DFT results

CoTiV4O12 (C2) / r²SCAN+U / electrons per atom (filled shells, O 2p) 4.8 / band centre from the valence band top (filled shells, O 2p) -3.86 eV
BaAg2Nb2O7 (Imm2) / r²SCAN / electrons per atom (filled shells, Ag 4d) 9.8 / band centre from the valence band top (filled shells, Ag 4d) -2.10 eV / electrons per atom (filled shells, Ba 5p) 5.9 / band centre from the valence band top (filled shells, Ba 5p) -10.23 eV / electrons per atom (filled shells, Nb 4d) 2.6 / band centre from the valence band top (filled shells, Nb 4d) -3.91 eV